DFT results

With EV93, we obtain for CaMg2H6 (P4/mmm) a computed direct gap Eg,dir of 3.194 eV.